Computed values

- Pm-3m RbCaF3(110)/Fm-3m SnF3(110) heterointerface, lattice match 2: r2SCAN+rVV10 with HSE06 band edges valence offset (film less substrate) -2.41 eV, conduction offset (film less substrate) 2.33 eV
- Fd-3m Mg2GeO4(110)/Fd-3m MgAl2O4(110) heterointerface: r2SCAN+rVV10 with HSE06 band edges valence offset (film less substrate) -0.319 eV, conduction offset (film less substrate) -2.34 eV
- I4/mmm SnF4(001)/Pn-3m Cu2O(110) heterointerface: r2SCAN+rVV10 with HSE06 band edges valence offset (film less substrate) -4.55 eV, conduction offset (film less substrate) -0.955 eV
- Ibam SiS2(110)/F-43m AlAs(110) heterointerface: r2SCAN+rVV10 with HSE06 band edges valence offset (film less substrate) -1.87 eV, conduction offset (film less substrate) 0.0225 eV
- P-3m1 MgCl2(0001) on F-43m GaN(110): r2SCAN+rVV10 with HSE06 band edges valence offset (film less substrate) -2.64 eV, conduction offset (film less substrate) 1.35 eV
- Fm-3m CaO(100)/Pcca BiGaO3(001) heterointerface: r2SCAN+rVV10 with HSE06 band edges valence offset (film less substrate) 0.125 eV, conduction offset (film less substrate) 2.50 eV
- Fm-3m Xe(100)/P-4m2 InGaSb2(100) [zincblende (110)] heterointerface: r2SCAN+rVV10 with HSE06 band edges valence offset (film less substrate) -3.75 eV, conduction offset (film less substrate) 3.10 eV
- R-3c GaF3(01-12) on R-3c IrF3(01-12): r2SCAN+rVV10 with HSE06 band edges valence offset (film less substrate) -4.30 eV, conduction offset (film less substrate) 0.235 eV
- Fm-3m KH(100) on I4mm Pb2ZrTiO6(110) [perovskite (100)]: r2SCAN+rVV10 with HSE06 band edges valence offset (film less substrate) -0.0839 eV
- Fddd Sc2S3(001) on Fddd Sc2Se3(001): r2SCAN+rVV10 with HSE06 band edges valence offset (film less substrate) -1.02 eV, conduction offset (film less substrate) -0.338 eV
- C2/m Gd3BiO3(100)/P4/nmm BaHfN2(001) heterointerface: r2SCAN+rVV10 with HSE06 band edges (remark: 4f levels left out) valence offset (film less substrate) 2.69 eV, conduction offset (film less substrate) 1.17 eV
- R-3m BaNiF6(11-20)/R-3c Al2O3(0001) heterointerface: r2SCAN+rVV10 with HSE06 band edges valence offset (film less substrate) -2.35 eV, conduction offset (film less substrate) -6.57 eV
- F-43m CdTe(100)/P21/c Ag2SiS3(001) heterointerface: r2SCAN+rVV10 with HSE06 band edges valence offset (film less substrate) 0.961 eV, conduction offset (film less substrate) -0.255 eV
- R-3m YOF(0001)/I41/a CaWO4(112) heterointerface: r2SCAN+rVV10 with HSE06 band edges valence offset (film less substrate) 0.440 eV, conduction offset (film less substrate) 1.52 eV
- P63mc CdS(10-10) on I4/mmm Ba2HfS4(001), fit 2: r2SCAN+rVV10 with HSE06 band edges valence offset (film less substrate) -0.610 eV, conduction offset (film less substrate) -0.0416 eV
- F-43m ZnS(110)/I4/mmm Bi2O2Se(101) heterointerface, lattice match 2: r2SCAN+rVV10 with HSE06 band edges valence offset (film less substrate) -0.473 eV, conduction offset (film less substrate) 1.98 eV
- Pbcn BiVO4(010) on Cmc21 Zn2PN3(100): r2SCAN+rVV10 with HSE06 band edges valence offset (film less substrate) -2.11 eV, conduction offset (film less substrate) -2.77 eV
- Fm-3m LiCl(100)/R-3m KLaO2(10-14) heterointerface: r2SCAN+rVV10 with HSE06 band edges valence offset (film less substrate) -1.06 eV, conduction offset (film less substrate) 1.70 eV
- F-43m InP(110) on P-43m Cu3NbSe4(110): r2SCAN+rVV10 with HSE06 band edges valence offset (film less substrate) 0.0384 eV, conduction offset (film less substrate) -0.728 eV
- Fm-3m NaF(100)/P21/c LaVO4(010) heterointerface, lattice match 2: r2SCAN+rVV10 with HSE06 band edges valence offset (film less substrate) -1.05 eV, conduction offset (film less substrate) 2.66 eV
- P63/mmc Na3Sb(10-10)/Pnma SrCaSn(100) heterointerface: r2SCAN+rVV10 with HSE06 band edges valence offset (film less substrate) -0.876 eV, conduction offset (film less substrate) -0.608 eV
- Fm-3m Li2Se(111)/Fm-3m SrSe(100) heterointerface: r2SCAN+rVV10 with HSE06 band edges valence offset (film less substrate) -0.224 eV, conduction offset (film less substrate) 0.513 eV
- Pnma SrHfO3(010) on I4/m Ba2CaWO6(001): r2SCAN+rVV10 with HSE06 band edges valence offset (film less substrate) 0.0924 eV, conduction offset (film less substrate) 1.59 eV
- P42/mnm MgF2(101)/P63mc BeO(10-10) heterointerface, lattice match 2: r2SCAN+rVV10 with HSE06 band edges valence offset (film less substrate) -2.36 eV, conduction offset (film less substrate) -2.32 eV